* thiophene adsorbed on amorphous SiO2 with 2.1 OSiMe3 and 2.1 OH per nm², 0.69 intact molecules per nm²: HSE06-D3//r2SCAN+rVV10 (remark: not checked against measurements; one small patch, and a learned potential made the glass; the surface is metastable, as it has a lower form) adsorption energy (negative if bound) -0.57 eV
* AlH2(iPr-amd) adsorbed on Co(0001), iPr-amd: N,N'-diisopropylacetamidinate: RPBE//rev-vdW-DF2 (remark: the same calculation in rev-vdW-DF2 missed its lab check) adsorption energy (negative if bound) -0.09 eV, formation energy (against Al(s), CH4(g), NH3(g) and H2(g)) 7.85 eV